Ac2NiCoO6 in R-3 by r2SCAN+U -> Ni 3d orbital occupancy per atom 8.1, VBM-referenced center of mass of the occupied Ni 3d partial DOS -3.40 eV, Co 3d orbital occupancy per atom 6.9, VBM-referenced center of mass of the occupied Co 3d partial DOS -3.95 eV, Ac 6d orbital occupancy per atom 1.0, VBM-referenced center of mass of the occupied Ac 6d partial DOS -3.11 eV
BiRuAs in No. 14 by r²SCAN -> Ru 4d orbital occupancy per atom 7.5, occupied Ru 4d band center relative to the Fermi level -2.21 eV, Bi 6s orbital occupancy per atom 1.8, occupied Bi 6s band center relative to the Fermi level -10.73 eV, Bi 6p orbital occupancy per atom 3.0, occupied Bi 6p band center relative to the Fermi level -2.70 eV
Y4GeN3 in No. 194 by r²SCAN -> Y 4d orbital occupancy per atom 1.6, occupied Y 4d band center relative to the Fermi level -3.16 eV, Ge 4s orbital occupancy per atom 1.5, occupied Ge 4s band center relative to the Fermi level -8.14 eV, Ge 4p orbital occupancy per atom 2.8, occupied Ge 4p band center relative to the Fermi level -2.01 eV
RuCoCaSi2 in No. 119 by r²SCAN -> Co 3d orbital occupancy per atom 8.1, occupied Co 3d band center relative to the Fermi level -1.58 eV, Ru 4d orbital occupancy per atom 7.7, occupied Ru 4d band center relative to the Fermi level -2.71 eV, Si 3p orbital occupancy per atom 3.0, occupied Si 3p band center relative to the Fermi level -3.38 eV
V4GeC2 in Cmcm by r²SCAN -> V 3d orbital occupancy per atom 3.9, occupied V 3d band center relative to the Fermi level -2.70 eV, Ge 4s orbital occupancy per atom 1.4, occupied Ge 4s band center relative to the Fermi level -9.90 eV, Ge 4p orbital occupancy per atom 3.1, occupied Ge 4p band center relative to the Fermi level -3.94 eV
Mo13Ta2 in No. 2 by r²SCAN -> Ta 5d orbital occupancy per atom 3.9, occupied Ta 5d band center relative to the Fermi level -2.64 eV, Mo 4d orbital occupancy per atom 5.2, occupied Mo 4d band center relative to the Fermi level -2.80 eV
ZnGa2Te3Se in P1 by r2SCAN+rVV10 -> Zn 3d orbital occupancy per atom 10, VBM-referenced center of mass of the occupied Zn 3d partial DOS -6.93 eV, Ga 4s orbital occupancy per atom 1.1, VBM-referenced center of mass of the occupied Ga 4s partial DOS -7.08 eV, Ga 4p orbital occupancy per atom 1.9, Te 5s orbital occupancy per atom 1.7
FeMnTaGe in No. 216 by r²SCAN -> Ge 4s orbital occupancy per atom 1.3, VBM-referenced center of mass of the occupied Ge 4s partial DOS -10.47 eV, Ge 4p orbital occupancy per atom 3.0, VBM-referenced center of mass of the occupied Ge 4p partial DOS -4.84 eV
Cu2BaGeSe4 in No. 23 by r2SCAN+rVV10 -> Ba 5p orbital occupancy per atom 6.0, VBM-referenced center of mass of the occupied Ba 5p partial DOS -13.58 eV, Cu 3d orbital occupancy per atom 9.8, VBM-referenced center of mass of the occupied Cu 3d partial DOS -2.20 eV, Ge 4s orbital occupancy per atom 1.3, VBM-referenced center of mass of the occupied Ge 4s partial DOS -10.51 eV
InCo2Y4Ge4 in No. 12 by r²SCAN -> Y 4d orbital occupancy per atom 2.2, occupied Y 4d band center relative to the Fermi level -2.41 eV, Co 3d orbital occupancy per atom 7.9, occupied Co 3d band center relative to the Fermi level -1.98 eV, In 5s orbital occupancy per atom 1.1, occupied In 5s band center relative to the Fermi level -5.95 eV
BaPtSb2 in Cmcm by r2SCAN+rVV10 -> Ba 5p orbital occupancy per atom 6.0, occupied Ba 5p band center relative to the Fermi level -13.82 eV, Pt 5d orbital occupancy per atom 9.1, occupied Pt 5d band center relative to the Fermi level -3.69 eV, Sb 5s orbital occupancy per atom 1.7, occupied Sb 5s band center relative to the Fermi level -9.58 eV
Cr5MnSi2 in P-4m2 by r²SCAN -> Cr 3d orbital occupancy per atom 5.3, occupied Cr 3d band center relative to the Fermi level -2.51 eV, Mn 3d orbital occupancy per atom 5.9, occupied Mn 3d band center relative to the Fermi level -2.75 eV, Si 3p orbital occupancy per atom 3.0, occupied Si 3p band center relative to the Fermi level -4.50 eV